Crystal; Space group; Theory; DOS within ~0.2 eV of EF [states/eV per atom]
orthorhombic FeCoSe3; #36; MS-B86bl; 0.343